Computed values

HISS run on IGZO (InGaZnO4) in P2/m, No. 10, defect pair of a vacancy on the In sublattice and a Mg-on-Zn substitution, cations ordered, In site, first shell of 6 O with mean distance 2.19 Å, m_tot = 1 μB at q = 0 and 2 μB at q = -1, metastable (not lowest-energy) state at q = 0 (remark: the same atoms are lower as another defect; may be a broken-symmetry spin state; the pair isn't bound at some charges; such values missed their lab check) finished: effective vibrational quantum ħΩ at charge 0 along the generalized coordinate Q between charge states 0 and -1 = 21 meV, Franck–Condon relaxation energy in charge state -1 after a vertical transition from charge state 0 = 1.25 eV, SHR in charge state -1, from the geometry of charge state 0 = 41, effective vibrational quantum ħΩ at charge -1 along the generalized coordinate Q between charge states 0 and -1 = 26 meV, PL band width W(0 K) for electron capture by the 0 state = 0.50 eV
DD-r2SCAN run on m-zirconium dioxide, Mg-on-Zr substitution, N↑ − N↓ equivalent to 1 μB at q = -1 and 0 μB at q = -2 (remark: one charge is never the lowest (negative U); such values missed their lab check) finished: effective vibrational quantum ħΩ at charge -1 along the generalized coordinate Q between charge states -1 and -2 = 38 meV, Franck–Condon relaxation energy in charge state -2 after a vertical transition from charge state -1 = 1.48 eV, SHR in charge state -2, from the geometry of charge state -1 = 32, effective vibrational quantum ħΩ at charge -2 along the generalized coordinate Q between charge states -1 and -2 = 42 meV, PL band width W(0 K) for electron capture by the -1 state = 0.61 eV